Task: estimate the optB88-vdW result for GeSi15 [Amm2] (+1.5% biaxial (010) strain at constant perpendicular cell length) (remark: doubtful).
Answer: electron effective mass 0.28 electron masses

Task: estimate the LDA result for AlB5N6 [Amm2] (at 6 gigapascals).
Answer: electron effective mass 0.44 electron masses

Q: What does PBE give for C8HfSi7 [P3m1]?
A: The electron effective mass is 0.49 electron masses.

Q: What does PBEsol give for rutile tin(IV) oxide [P4_2/mnm] (-3% axial strain in the [001] direction)?
A: The electron effective mass is 0.20 electron masses.
Experimentally, unstrained SnO2 (P42/mnm) has an electron mass of 0.3 m_e (density-of-states).

Task: estimate the PBE result for AlGaN4Sc2 [Pm].
Answer: electron effective mass 0.32 electron masses

Task: estimate the PBE result for KS2Sb [C2/c] ([001]–[010] shear strain: +2.25%).
Answer: electron effective mass 0.49 electron masses

Q: What does MS2 give for monoclinic lanthanum orthotantalate [P2_1/c] (+1% axial strain in the [010] direction) (remark: doubtful)?
A: The electron effective mass is 0.94 electron masses.

Task: estimate the LDA result for K2NiAs2 [Cmcm] (+2.4% biaxial strain in the (100) plane) (remark: doubtful: the gap is so narrow that the bands may be inverted).
Answer: electron effective mass 0.22 electron masses

Q: What does PBE+D3(BJ) give for Mo3Se8W [Imm2] ((010) plane strained biaxially by -0.8%) (remark: doubtful)?
A: The electron effective mass is 0.48 electron masses.

Q: What does AM05 give for LaO6ScSnTi [F-43m]?
A: The electron effective mass is 0.90 electron masses.

Q: What does PBEsol give for cubic barium metatitanate ((001) plane strained biaxially by -2.4%)?
A: The electron effective mass is 0.56 electron masses.
In the lab, unstrained BaTiO3 (P4mm) shows an electron mass of 6.5 m_e.

Task: estimate the PBEsol result for CaO8Ta2Zr [C2] ((100) plane strained biaxially by -1%).
Answer: electron effective mass 1.13 electron masses